DFT results

compound, symmetry, system, theory, remark, result
strontium cadmium oxide Sr2CdO3, No. 139, -, HSE06, -, theoretical minimum direct energy gap 3.188 eV
Cs2KZrOCl5, No. 107, -, SevenNet-l3i5 (machine-learned potential), -, average volume per atom 32 A^3/atom
intermetallic BaInPdCd, No. 160, -, r²SCAN, -, volumetric mass density 6.796 g/cm^3; mean nearest-neighbor separation 2.913 Å; unit-cell edge length a 4.795 Å; length of lattice vector c 17.34 Å; avg. NN distance at the In site (6 neighbors) 2.874 Å
lanthanum copper silicide La2CuSi, No. 225, -, HSE06, -, theoretical band gap 0.0 eV
Cs2KRbAu2P2, No. 6, -, optB88-vdW, -, average volume per atom 32 A^3/atom
Ga2SeTe2, No. 44, -, PBEsol, doubtful, directionally averaged hole effective mass (harmonic mean) 0.288 m_0
lanthanum thallium telluride La2TlTe, No. 63, -, PET-MAD-S 1.6 (machine-learned potential), -, lowest zone-center optical phonon frequency (negative if imaginary) 34.25 1/cm
SrCaZn2Si2, P-3m1, -, HSE06, -, theoretical band gap 0.0 eV
barium gold silicide BaAu3Si, No. 221, -, PET-MAD-S 1.6 (machine-learned potential), -, formation energy from the elements -0.5 eV per atom
C2F6S, P21/m, at 2 GPa, r2SCAN+D3(BJ), -, unit-cell edge length a 5.362 Å; b 6.883 Å; length of lattice vector c 5.977 Å; volumetric mass density 2.629 g/cm^3; mean nearest-neighbor separation 1.439 Å; min. F–1NN distance 1.347 Å
KAlSeTe, No. 24, under uniaxial strain of +2.4% in the [010] direction, r²SCAN, -, average volume per atom 33 A^3/atom
cesium sodium lanthanum chloride CsNa2LaCl6, No. 146, -, r2SCAN+D3(BJ)-ATM, -, theoretical band gap 5.0 eV